Relaxed structures from a DFT study of the reaction MoOCl4* → MoOCl3* + Cl* on Si-terminated Mo3Si(110) precovered with 7.4 Cl per nm²

They can include metastable forms and reference structures, such as a clean host or a free molecule. Learned potentials proposed many of the starting structures, and made any amorphous part.

A slab (Cl10Mo48Si24), relaxed in rev-vdW-DF2 with the first 32 atoms held:
82
Lattice="11.9807 0 0 -3.9936 11.2955 0 0 0 25" pbc="T T F"
Si 5.99 0 6
Si 9.984 1.412 6
Si 1.997 2.824 6
Si 5.99 4.236 6
Si -1.997 5.648 6
Si 1.997 7.06 6
Si 5.99 8.472 6
Si -1.997 9.884 6
Mo 0.499 0.706 6.865
Mo 3.494 0.706 6.865
Mo -0.499 3.53 6.865
Mo 8.486 3.53 6.865
Mo 4.493 6.354 6.865
Mo 7.488 6.354 6.865
Mo 0.499 9.178 6.865
Mo 3.494 9.178 6.865
Mo 7.987 0.706 7.729
Mo 5.99 2.118 7.729
Mo 3.994 3.53 7.729
Mo 1.997 4.942 7.729
Mo 0 6.354 7.729
Mo -1.997 7.766 7.729
Mo 7.987 9.178 7.729
Mo 5.99 10.589 7.729
Mo 1.498 2.118 8.594
Mo 10.483 2.118 8.594
Mo 6.489 4.942 8.594
Mo 9.485 4.942 8.594
Mo 2.496 7.766 8.594
Mo 5.491 7.766 8.594
Mo -1.498 10.589 8.594
Mo 1.498 10.589 8.594
Si 3.985 1.403 9.423
Si 7.99 2.807 9.408
Si 0.008 4.251 9.438
Si 3.977 5.651 9.411
Si 8.008 7.091 9.424
Si -0.021 8.466 9.464
Si 4.003 9.89 9.452
Si -3.982 11.273 9.464
Mo 9.459 0.634 10.324
Mo 6.539 0.769 10.316
Mo 5.413 3.439 10.279
Mo 2.548 3.605 10.315
Mo 1.442 6.3 10.343
Mo -1.484 6.412 10.406
Mo 6.538 9.209 10.409
Mo -2.551 9.097 10.491
Mo 7.941 4.914 11.05
Mo 2.013 0.746 11.102
Mo 0.011 2.14 11.139
Mo 9.979 3.556 11.101
Mo 5.979 6.3 11.054
Mo 4.019 7.764 11.113
Mo 0.029 10.602 11.085
Mo 2.008 9.193 11.162
Mo 7.555 2.194 12.011
Mo 4.386 1.989 12.111
Mo 0.443 4.866 12.075
Mo 3.557 5.009 12.072
Mo 4.458 10.558 12.093
Mo 8.323 7.537 12.184
Mo -0.316 7.73 12.163
Mo 7.396 10.756 12.154
Si 5.924 4.124 12.632
Si 6.062 0.032 12.741
Si 2.036 2.91 12.705
Si 9.992 1.591 12.788
Si 2.173 7.125 12.794
Si -1.893 9.982 12.759
Si 9.588 5.326 12.949
Si 5.813 7.991 12.958
Cl -0.517 5.972 14.103
Cl 5.847 9.97 14.109
Cl -0.541 9.187 14.296
Cl -3.058 11.088 14.259
Cl 4.948 0.956 14.473
Cl 8.517 7.844 14.503
Cl 8.718 4.599 14.748
Cl 5.411 6.922 14.753
Cl 10.247 1.755 14.882
Cl 2.223 7.389 14.891
